BuNH2 adsorbed on α-cristobalite SiO2(101) with 2.4 OSiMe3 and 2.4 OH per nm², molecularly adsorbed at 0.61 per nm² / r2SCAN+rVV10 (remark: one of several forms of this termination) / net Bader charge on the adsorbate: 0.09 e / vacuum level shift on adsorption: -0.21 eV
Hf(NMe2)4 adsorbed on bare monoclinic HfO2(-111), coverage 0.76 per nm², intact / r2SCAN+rVV10 / net Bader charge on the adsorbate: 0.09 e / vacuum level shift on adsorption: -0.54 eV
MoCl5 adsorbed on a free monolayer of MoS2, coverage 0.72 per nm², intact / r2SCAN+rVV10 / net Bader charge on the adsorbate: -0.06 e / vacuum level shift on adsorption: 0.01 eV / magnitude of the adsorbate's Hirshfeld spin moment: 1.02 μB
boron adatom on oxygen-precovered molybdenum (110) (8.0 × 10¹⁴ O atoms/cm²), slab area 1.12 × 10⁻¹⁴ cm² per cell / rev-vdW-DF2 / net Bader charge on the adsorbate: -0.88 e / work function change on adsorption: 0.25 eV / highest harmonic wavenumber of the adsorbate: 819 cm-1
Ti(N(CH3)2)2(NH)Cl2 adsorbed on N/Ti-terminated TiN(100) / rev-vdW-DF2 / net Bader charge on the adsorbate: -1.36 e / work function change on adsorption (one adsorbate per 1.34 nm²): 1.28 eV / highest harmonic wavenumber of the adsorbate: 3403 cm-1
cyclo[C(CCH3)CCHCHCH] adsorbed on Al/Ni-terminated NiAl(110) / rev-vdW-DF2 / net Bader charge on the adsorbate: -1.71 e / work function change on adsorption (one adsorbate per 0.94 nm²): -0.51 eV / highest harmonic wavenumber of the adsorbate: 3128 cm-1
CH2OH* on Co(0001) / rev-vdW-DF2 / net Bader charge on the adsorbate: -0.30 e / work function change on adsorption (one adsorbate per 0.85 nm²): -0.62 eV / highest harmonic wavenumber of the adsorbate: 3543 cm-1
MgCp2 adsorbed on Ru(0001), with a quarter layer of O in hcp hollows (2×2), coverage 0.99 per nm², intact / r2SCAN+rVV10 (remark: partly dissociated, with a bond stretched by over 18%) / net Bader charge on the adsorbate: 0.49 e / work function change on adsorption: -1.07 eV
In(NMe2)3 adsorbed on bare β-Ga2O3(010), molecularly adsorbed at 0.73 per nm² / r2SCAN+rVV10 (remark: the surface is metastable, as it has a lower form) / net Bader charge on the adsorbate: 0.36 e / vacuum level shift on adsorption: -1.70 eV
HCO adsorbed on N-terminated ε-TaN(10-11) / rev-vdW-DF2 / net Bader charge on the adsorbate: -1.31 e / work function change on adsorption (one adsorbate per 1.12 nm²): -0.03 eV / highest harmonic wavenumber of the adsorbate: 2976 cm-1
adsorbed COH on Al-terminated RuAl(100) / rev-vdW-DF2 / net Bader charge on the adsorbate: -1.94 e / work function change on adsorption (one adsorbate per 1.07 nm²): -0.03 eV / highest harmonic wavenumber of the adsorbate: 3600 cm-1
CH3N(CH)CH2* on Ni(111) / rev-vdW-DF2 / net Bader charge on the adsorbate: -0.36 e / work function change on adsorption (one adsorbate per 0.85 nm²): -1.21 eV / highest harmonic wavenumber of the adsorbate: 3039 cm-1
CoCp(CO)2 adsorbed on bare Ti(0001), coverage 0.84 per nm², intact / r2SCAN+rVV10 (remark: partly dissociated, with a bond stretched by over 18%; may include a change of the slab's magnetic state; the slab's magnetism is unchecked; the slab's magnetism is probably much exaggerated; some Bader basins are ill defined) / net Bader charge on the adsorbate: -4.88 e
SiCl2N(C(CH3)(NCH(CH3)2))(CH(CH3)2)* on Ni/Si-terminated NiSi(111) / rev-vdW-DF2 / net Bader charge on the adsorbate: -0.35 e / work function change on adsorption (one adsorbate per 1.54 nm²): -0.95 eV / highest harmonic wavenumber of the adsorbate: 3106 cm-1
octafluorocyclobutane adsorbed on bare bixbyite In2O3(111), coverage 0.56 per nm², intact / r2SCAN+rVV10 / net Bader charge on the adsorbate: -0.04 e / vacuum level shift on adsorption: -0.31 eV
SiF4 adsorption complex on clean Ir(111), molecularly adsorbed at 0.98 per nm² / r2SCAN+rVV10 / net Bader charge on the adsorbate: -0.05 e / work function change on adsorption: -0.13 eV
hexafluorobutadiene adsorbed on fluorinated monoclinic ZrO2(-111), with 18.0 F per nm², molecularly adsorbed at 0.75 per nm² / r2SCAN+rVV10 (remark: the surface is metastable, as it has a lower form) / net Bader charge on the adsorbate: 0.02 e / vacuum level shift on adsorption: -0.33 eV
atomic F adsorbed on fluorinated wurtzite ZnO(10-10), with 11.9 F per nm², 0.75/nm² coverage / r2SCAN+rVV10 (remark: the gap nearly closes, so it's sensitive to the cell and method; the surface is metastable, as it has a lower form; a bond of the surface opens) / net Bader charge on the adsorbate: -0.81 e / vacuum level shift on adsorption: -0.14 eV / magnitude of the adsorbate's Hirshfeld spin moment: 0.00 μB
TaCp(CO)4 adsorbed on Al-terminated Al3Ta(110) precovered with 17.2 Al per nm², 1.86 nm² cell / rev-vdW-DF2 / net Bader charge on the adsorbate: -2.39 e / work function change on adsorption: -0.48 eV / highest harmonic wavenumber of the adsorbate: 3157 cm-1
CH2CN adsorbed on Cu(111) / rev-vdW-DF2 / net Bader charge on the adsorbate: -0.43 e / work function change on adsorption (one adsorbate per 0.9 nm²): -0.21 eV / highest harmonic wavenumber of the adsorbate: 3076 cm-1
SiBr adsorbed on Si-terminated C54-TiSi2(111) precovered with 17.6 Si per nm², 1.36 nm² cell / rev-vdW-DF2 (remark: the surface itself rearranges; the layer rearranges into a lower form than its reference; the layer has a lower arrangement that the search missed; the search may have missed a lower arrangement of the layer) / net Bader charge on the adsorbate: -0.14 e / work function change on adsorption: 0.25 eV / highest harmonic wavenumber of the adsorbate: 397 cm-1
Zn(hfac) adsorbed on Rh(111), hfac: hexafluoroacetylacetonate / rev-vdW-DF2 / net Bader charge on the adsorbate: -0.54 e / work function change on adsorption (one adsorbate per 1.57 nm²): 0.03 eV / highest harmonic wavenumber of the adsorbate: 3052 cm-1
CH2NH2 adsorbed at the Ni-terminated (100) face of δ-Ni2Si, with axes b < a < c / rev-vdW-DF2 / net Bader charge on the adsorbate: -0.14 e / work function change on adsorption (one adsorbate per 1.05 nm²): -0.71 eV / highest harmonic wavenumber of the adsorbate: 3395 cm-1
CH3NHC(ads) on CoAl(110) with Al/Co termination / rev-vdW-DF2 / net Bader charge on the adsorbate: -0.53 e / work function change on adsorption (one adsorbate per 0.91 nm²): -0.98 eV / highest harmonic wavenumber of the adsorbate: 3421 cm-1